Calculations on γ-InSe (R3m) doped with Zn on 3.12% of the In sites (5.3×10²⁰ cm⁻³) (bulk layered crystal, periodic array of neutral dopants, site beside 3 Se and 1 In (in its layer's lower half, along z), at the undoped r2SCAN+rVV10 lattice, site symmetry 3m) with r2SCAN on r2SCAN+rVV10 geometries (remark: the same calculation in HSE06 missed its lab check; another form is close in energy, and other methods may prefer it) yield an effect of spin-orbit interaction on the optical effective mass m*_opt (pure host, rigid bands, equal hole count) of 1 %.
With HSE06, we obtain for Ca substituting for Sc in cubic scandium oxide (at the 8a Wyckoff position with 6 O nearest neighbours, average distance 2.12 Å) (remark: a charge may not be stable; not checked against measurements) a most positive stable charge state of 2 e.
Calculations on an In atom (bonded to 4 O; 3.80 Å from the defect) at an O vacancy with one H 2.1 Å away (charge -1; as H on metal; the missing O was bonded to 3 In; the metals nearest to the vacant site are In at 1.8 Å, In at 2.1 Å, In at 2.5 Å, In at 3.7 Å and In at 3.7 Å) in amorphous In-Ga-Zn oxide (In:Ga:Zn = 3:1:2) with HSE06 on r2SCAN geometries (remark: such values missed their lab check, which had only other elements; a learned potential made the glass; the structure isn't a minimum in HSE06; it may ionize in a larger cell; metals trap two of the electrons, and in HSE06 such forms are almost never as stable as charge +1) yield a ¹¹⁵In quadrupole coupling C_Q (eQV_zz/h) of 240 MHz.
With LDA + Landauer transport, we obtain for Mn substituting for Ru at the Σ9 (221)[1-10] symmetric tilt grain boundary in CsCl-type RuAl (1.25 solute atoms per nm²) (remark: the same calculation in r2SCAN missed its lab check on pure metals' clean boundaries; what a magnetic solute adds depends strongly on the functional; may not be converged) a specific resistance, ↑ spin channel only of 1.89 fΩ m² and a spin-down areal resistance of 2.01 fΩ m².
With r2SCAN on HSE06 geometries, we obtain for interstitial Co in α-Al2O3 in R-3c (charge 0, spin 1/2, about C1 symmetry, nucleus: Al with 5 O at 1.83 to 1.99 Å, 2.38 Å from the atom with the most spin) (remark: this charge is never the stable one) an aluminum-27 nuclear quadrupole coupling eQV_zz/h of 4.96 MHz and a ∫(ρ↑ − ρ↓) dV over the atom's Voronoi cell of -0.018 electrons.
With r2SCAN with semicore states, we obtain for an In atom (bonded to 5 O at 2.12 to 2.18 Å) (the lower in coupling of 2 such) in In2O3 with an amorphous structure (melt-quench model no. 7, without defects) (remark: such values missed their lab check, which had only other elements; a learned potential made the glass) a ¹¹⁵In quadrupole coupling C_Q (eQV_zz/h) of 282 MHz.
Calculations on Pd substituting for C in 4H-silicon carbide (4H, C h-site, charge state 0, isotropic average) with r2SCAN + T-matrix and Boltzmann transport (remark: this method missed its lab check) yield a defect concentration for a 10% reduction in lattice thermal conductivity at room temperature of 1.2e+18 cm⁻³ and a defect concentration for a 50% reduction in lattice thermal conductivity at room temperature of 3.2e+19 cm⁻³.
Calculations on near-interfacial nitrogen vacancy in the Al2O3/Al0.25Ga0.75N(0001) system (Al0.25Ga0.75N side of interface 2, the N-face (000-1) of Al0.25Ga0.75N facing Al2O3, 3.5 Å in, 4 Ga neighbours) with HSE06 (remark: one site in one model; a metastable level; this method missed its lab check) yield a (+1/0) charge transition level above the VBM of amorphous Al2O3 of 4.40 eV, an E_CBM(a-Al2O3) − ε(+1/0) of 1.04 eV, a thermodynamic charge-state transition energy (0/-1) from the valence band top of Al0.25Ga0.75N of 3.32 eV, a (0/-1) charge transition level below the CBM of Al0.25Ga0.75N of 0.40 eV, a (0/-1) charge transition level above the VBM of amorphous Al2O3 of 4.36 eV and an E_CBM(a-Al2O3) − ε(0/-1) of 1.08 eV.
Calculations on the band of the bend of OH bonded to Ga (the lower in wavenumber of 2 such; one mode per cell) at the reacting site before the step O-H* + SiMe3(NMe2) → O-SiMe3* + HNMe2 on a-InGaZnO4 terminated by OH at an areal density of 6.9 nm⁻² (supercell cross-section 1.2 nm²) with PBEsol (remark: not checked against measurements; one small patch, and a learned potential made the glass) yield an IR intensity per cell from the dynamic dipole normal to the surface of 21 km/mol.
Calculations on a Rh interstitial defect in monoclinic hafnium oxide (energetically preferred configuration in each charge state) with DD-r2SCAN (remark: not checked against measurements) yield a charge-state transition level (-1/+1) referenced to the VBM of 4.78 eV, a pressure coefficient of the energy separation from the VBM up to the (+1/-1) level of -1 meV/GPa and a pressure derivative of the (+1/-1) level depth below the conduction-band minimum of 8 meV/GPa.
With RPBE, we obtain for P in place of Si at the MoSi2(110) (tetragonal) / TiN(111) (N-terminated) coincidence interface (one solute per 0.71 nm² of interface, lattice-matched at 4:9 surface cells with a 0.1° twist, mismatch strain of 0.9% and 0.6% taken up by TiN) (remark: not checked against measurements; an idealized interface, with no sites tried inside the TiN) an E_seg,min (from a substitutional site in bulk MoSi2, negative if bound) of -0.51 eV.
With r2SCAN on r2SCAN+rVV10 geometries, we obtain for a surface Ru atom (bonded to H and 12 Ru; 2.1 Å below the adsorbate-free surface's top heavy atom; one of 3 alike) beside intact adsorbed AlH3(NMe3) on Ru(0001) surface with a monolayer of hydrogen adsorbed at fcc hollow sites (adsorption density 0.99 nm⁻²) an initial-state Bader charge of Ru (no core hole) of 0.02 e and a final-state Bader charge of Ru, including the core-hole charge of -0.28 e.
With LDA, we obtain for tetragonal (P42/nmc) Hf0.5Zr0.5O2 with Sr on 6.25% of the cation sites and compensating vacancies on 3.12% of the O sites (clamped to the polar phase's (001) plane at +2% biaxial strain, in its own lowest orientation, one quasi-random Hf15Zr15Sr2O62 cell) (remark: not checked against measurements; the tetragonal cell is distorted, and is tetragonal only on average) an average high-frequency dielectric constant ε∞ of 5.17.
With r2SCAN on HSE06 geometries, we obtain for Li on Mg's site next to Na on Mg's site in MgO in Fm-3m (charge 0, spin 1, about C2v symmetry, nucleus: Mg with 6 O at 2.03 to 2.13 Å, 2.03 Å from the atom with the most spin, mean of 2 alike) (remark: HSE06, which gave the structure, may spread the hole too far; the isotropic part lacks core polarization) a ²⁵Mg isotropic hyperfine coupling constant of 1.44 MHz and an anisotropic ²⁵Mg hyperfine coupling constant b (A∥ = a + 2b) of -0.14 MHz.
Calculations on the Ga–W complex (Ga_Hf–W_Hf) in ordered Hf0.5Zr0.5O2 in #7 (polar orthorhombic phase, Hf and Zr in alternate (001) planes, charge 0, spin 1/2, about C1 symmetry, nucleus: O with 1 Ga at 2.07 Å, 2 Zr at 2.17 to 2.32 Å and 1 W at 2.21 Å, 2.21 Å from the atom with the most spin) with PBEsol on HSE06 geometries yield a Fermi contact hyperfine coupling a_iso of ¹⁷O of -0.33 MHz, a uniaxial hyperfine constant b of the oxygen-17 nucleus (A∥ = a + 2b) of -4.08 MHz, an oxygen-17 quadrupole coupling constant (QCC) of -1.91 MHz and a ∫(ρ↑ − ρ↓) dV over the atom's Voronoi cell of 0.032 electrons.
With HSE06, we obtain for t-phase (P42/nmc) Hf0.5Zr0.5O2 with Gd and Si dopants on 6.25% and 3.12% of the cation sites and compensating vacancies on 1.56% of the O sublattice (cell and ions relaxed to zero stress, single Zr15Hf14Gd2SiO63 SQS cell) (remark: not checked against measurements) a shortest pseudocubic lattice parameter of 5.089 Å, an intermediate pseudo-cubic cell parameter of 5.089 Å and a longest edge of the pseudocubic cell of 5.174 Å.
Calculations on the pre-reaction complex for the gas-phase abstraction reaction NiCl2 + GeH3 → NiCl + GeH3Cl (doublet spin state) with r2SCAN-D4//ωB97X-D3(BJ) (remark: not checked against measurements) yield a relative enthalpy ΔH at 298 K (isolated reactants taken as zero) of -164.3 kJ mol⁻¹.
With rev-vdW-DF2//r2SCAN+rVV10, we obtain for the etch step (*P)2(*PH)GaF → the surface without it + GaF(g) (GaF leaving; once the site has reacted with 1 HF) on unpassivated GaP(110) surface (1.25 nm^2 surface supercell) (remark: not checked against measurements) a reaction energy to the separated products of 2.36 eV and an E_des of the gaseous product of 0.85 eV.
Calculations on H interstitial near the interfaces of ZrO2 on SiO2 on Si(001) (0.4 Å into amorphous ZrO2 from interface 2, the first SiO2/ZrO2 interface, bonded to 1 O at charge +1 and to 2 Zr at charge -1) with HSE06 (remark: one site in one model; includes a wider rearrangement of the stack; its depth differs with its charge; this method missed its lab check; includes rebonding) yield a configuration-coordinate difference ΔQ between the +1 and -1 charge states of 13.6 amu^½ Å.
With r2SCAN+rVV10, we obtain for the band of the Ru-C stretch of CH bonded to two C and Ru (2 modes per cell) at the reacting site before the step O-Ru(EtCp)* + N2H4 → O-Ru(NHNH2)* + EtCpH (earlier: Ru(EtCp)(dmpd) binds at O-H and loses dmpd as Hdmpd; dmpd = 2,4-dimethylpentadienyl) on α-cristobalite SiO2(101) with 4.9 single silanols per nm² (1.6 nm² cell) (remark: such values missed their lab check in r2SCAN+rVV10; less sure, as it couples to atoms that were held) a lowest harmonic normal-mode frequency within the band of 431 cm^-1, a harmonic vibrational frequency of the band's highest mode of 465 cm^-1, a harmonic frequency (E ⊥ surface) of 431 cm^-1 and a harmonic vibrational wavenumber for polarisation in the surface plane of 464 cm^-1.
Calculations on the P–Be complex (P_N–Be_i) in wurtzite gallium nitride in #186 (charge +1, spin 1/2, about Cs symmetry, nucleus: Ga with 4 N at 1.93 to 1.94 Å, 4.57 Å from the atom with the most spin) with r2SCAN on HSE06 geometries (remark: this charge is never the stable one) yield an e²qQ/h for ⁶⁹Ga of -4.41 MHz and a ∫(ρ↑ − ρ↓) dV over the atom's Voronoi cell of 0.008 electrons.
Calculations on Be substituting for C in Al1 C1 Ta2 in #194 with PBEsol on r2SCAN geometries (remark: not checked against measurements) yield a defect formation energy of dissolved Be, carbon chemical potential from diamond, Be from its bulk of 2.52 eV.
With r2SCAN, we obtain for an additional iridium atom in the amorphous Y2O3 matrix (defect charge +2, energetically preferred site of each cell, arithmetic mean over cells) (remark: this method missed its lab check; a learned potential made the glass) a d_min(Ir–X), X = any neighbouring atom of 1.95 Å.
With rev-vdW-DF2//r2SCAN+rVV10, we obtain for the reaction H* + H* → H2(g) (recombinative desorption) at two bonded surface atoms (Ga-H and As-H) on biaxially strained GaAs(110) (−1.5% in plane, otherwise clean) (periodic surface cell, 1.31 nm²) (remark: not checked against measurements) a reaction energy to the separated products of -0.03 eV, an energy of reaction to the adsorbed products (desorption not included) of -0.07 eV and a product desorption energy of 0.04 eV.